Formula & Case & Theory & Remark & Binding energy (positive if bound) relative to 4 free H atoms (charge 0 before and after) [eV] & Binding energy (positive if bound) relative to 4 free H atoms (Fermi level at the VBM of Si0.75Ge0.25) [eV] \\
\hline
Si vacancy with added 4 H near the interface of pseudomorphic Si0.75Ge0.25 on Si(001) & within Si$_{0.75}$Ge$_{0.25}$, 3.4 Å from interface no. 1 & HSE & one site in one model; a nearby site is lower; a lower state of another sort isn't counted; not checked against measurements & 11.84 & 11.84 \\